1. diniobium carbide [#164], under biaxial strain of +1% in the (0001) plane: PBEsol (remark: without LO-TO splitting) highest Γ-point phonon frequency 619 cm^-1
2. 15R-zinc sulfide: PBE energy difference ΔE with respect to the wurtzite phase -1.80 meV per atom
3. AlInO3 [#161]: MACE-MPA-0 (machine-learned potential) C44 84.40 GPa
4. lithium bismuthide [#194], [11-20] axis strained by +2.4%, remaining dimensions unchanged: GW (G0W0@PBE) calculated E_g^dir 1.389 eV